First-principles data

Sr5As4 in Cmce was studied in HSE06 + spin-orbit coupling, where its Seebeck coefficient S$_a$ of the undoped material at 600 K equals -946 μV K⁻¹, its Seebeck coefficient S$_a$ of the undoped material at 900 K equals -407 μV K⁻¹, its undoped b-axis Seebeck coefficient at 600 K equals -73 μV K⁻¹, its undoped b-axis Seebeck coefficient at 900 K equals -105 μV K⁻¹, its S$_c$ (undoped, 600 K) equals 103 μV K⁻¹ and its S$_c$ (undoped, 900 K) equals 37 μV K⁻¹.